First-principles data

compound  case  theory  remark  pre-modification mean ICOHP of the back bonds to Al that survive, at surface O that becomes bonded to 1 added H [eV]  mean ICOHP of the intact O–Al back bonds after modification, for surface O bonded to 1 added H [eV]
initially clean α-Al2O3(1-102) surface after adsorption of 6.6 HF molecules per nm²  1.22 nm² supercell  r2SCAN+rVV10  from a provisional projection  -5.51  -4.05